DFT results

At the HSEsol level, CuAgGe₄P₆ [Cm, No. 8] shows a mixing enthalpy with respect to Imm2 CuGe₂P₃ and Imm2 AgGe₂P₃ of 7.709 meV/atom.